Computed values

| compound | system | method | remark | result |
|---|---|---|---|---|
| Ru/o-Hf0.5Zr0.5O2/Ru stack in short circuit ((111)-oriented Pca2_1 film, (0001)-oriented metal) | 6 cation planes thick, ordered alloy, hcp Ru strained to fit the film, abrupt single-domain model, polarization counted from cubic fluorite, with Si in place of all the outermost cations at its top interface, polarized away from the top interface | r2SCAN+rVV10 | not checked against measurements; the film became distorted at an interface | out-of-plane zero-field polarization of the structure at the film center, relative to cubic fluorite 35.7 μC/cm²; dielectric displacement at the film centre 36.6 μC/cm²; relative change in out-of-plane lattice spacing from bulk to film center at the same in-plane lattice -0.2 %; mean cation–anion relative polar displacement along the plane normal in the bulk 0.17 angstrom |
| tetragonal (P4mm) PbZr0.5Ti0.5O3(001) sandwiched between short-circuited Al(001) electrodes | 17 cation planes thick, ending in PbO, ordered alloy, fcc Al strained to fit the film, abrupt single-domain model | r2SCAN+rVV10 | not checked against measurements; an electrode reconstructed | normal component of the zero-field polarisation for the structure at the film's mid-thickness 79.8 μC/cm²; dielectric displacement at the film centre 78.6 μC/cm²; relative change in out-of-plane lattice spacing from bulk to film center at the same in-plane lattice -0.4 % |
| a shorted capacitor of wurtzite Al0.67Sc0.33N (0001) between Pt(111) electrodes | 8 cation planes thick, ordered alloy with zigzag chains of the rarer cation, at +2% biaxial strain, fcc Pt strained to fit the film, abrupt single-domain model | r2SCAN+rVV10 | not checked against measurements | out-of-plane polarization Pz of the film's central structure, evaluated at zero field with the nonpolar layered hexagonal phase as the reference 91.9 μC/cm²; dielectric displacement at the film centre 92.2 μC/cm²; relative change in out-of-plane lattice spacing from bulk to film center at the same in-plane lattice 0.0 %; mean cation–anion relative polar displacement along the plane normal in the bulk 0.43 angstrom |
| a shorted capacitor of polar (Pca21) ZrO2 (001) between NiAl(110) electrodes | 8 cation planes thick, CsCl-type NiAl strained to fit the film, abrupt single-domain model, polarization counted from cubic fluorite | r2SCAN+rVV10 | not checked against measurements; the electrode is strained by up to 7.8%; an electrode reconstructed | out-of-plane zero-field polarization of the structure at the film center, relative to cubic fluorite 51.8 μC/cm²; dielectric displacement at the film centre 50.7 μC/cm²; relative change in out-of-plane lattice spacing from bulk to film center at the same in-plane lattice -0.1 % |
| ferroelectric orthorhombic (Pca2_1) ZrO2(111) sandwiched between short-circuited Pt(111) electrodes | film: 6 cation layers, single domain, electrodes: FCC Pt strained to film, interfaces: abrupt, polarization reference: cubic fluorite | r2SCAN+rVV10 | not checked against measurements | out-of-plane zero-field polarization of the structure at the film center, relative to cubic fluorite 30.7 μC/cm²; dielectric displacement at the film centre 30.4 μC/cm²; relative change in out-of-plane lattice spacing from bulk to film center at the same in-plane lattice 0.0 %; mean cation–anion relative polar displacement along the plane normal in the bulk 0.17 angstrom |
| Mo/o-Hf0.5Zr0.5O2/Mo stack in short circuit ((001)-oriented Pca2_1 film, (110)-oriented metal) | 8 cation planes thick, ordered alloy, bcc Mo strained to fit the film, abrupt single-domain model, polarization counted from cubic fluorite, with 1/2 O removed and 1/2 F added for each outermost cation at its top interface, polarized away from the top interface | r2SCAN+rVV10 | not checked against measurements | out-of-plane zero-field polarization of the structure at the film center, relative to cubic fluorite 54.3 μC/cm²; dielectric displacement at the film centre 54.0 μC/cm²; relative change in out-of-plane lattice spacing from bulk to film center at the same in-plane lattice -0.1 %; mean cation–anion relative polar displacement along the plane normal in the bulk 0.29 angstrom |
| shorted parallel-plate capacitor made of (0001)-oriented WZ Al0.75Y0.25N and (111)-oriented, silicon-terminated CoSi2 electrodes | 8 cation planes thick, ordered alloy with zigzag chains of the rarer cation, fluorite-type CoSi2 strained to fit the film, abrupt single-domain model | r2SCAN+rVV10 | not checked against measurements; an electrode reconstructed | out-of-plane polarization Pz of the film's central structure, evaluated at zero field with the nonpolar layered hexagonal phase as the reference 116.3 μC/cm²; dielectric displacement at the film centre 117.8 μC/cm²; relative change in out-of-plane lattice spacing from bulk to film center at the same in-plane lattice 0.2 % |
| RhAl(001)/BaTiO3(001)/RhAl(001) capacitor (P4mm film, Rh-terminated electrodes) under short-circuit boundary conditions | 16 cation planes thick, ending in TiO2 below and BaO above, CsCl-type RhAl strained to fit the film, abrupt single-domain model, polarized toward the top interface, reached by spontaneous reversal from the opposite polarity | r2SCAN+rVV10 | not checked against measurements; the electrode is strained by up to 5.7% | normal component of the zero-field polarisation for the structure at the film's mid-thickness 35.4 μC/cm²; dielectric displacement at the film centre 35.6 μC/cm²; relative change in out-of-plane lattice spacing from bulk to film center at the same in-plane lattice 0.0 % |
| ZrO2(001) thin-film capacitor (monoclinic P21/c phase, Ru(0001) electrodes, short-circuited) | 8 cation planes thick, clamped to the polar phase's lattice, twofold axis a along the polar phase's long axis, hcp Ru strained to fit the film, abrupt single-domain model | r2SCAN+rVV10 | not checked against measurements; the electrode is strained by up to 5.5% | out-of-plane zero-field polarization of the structure at the film center, relative to cubic fluorite 0.0 μC/cm²; dielectric displacement at the film centre 0.0 μC/cm²; relative change in out-of-plane lattice spacing from bulk to film center at the same in-plane lattice 0.6 % |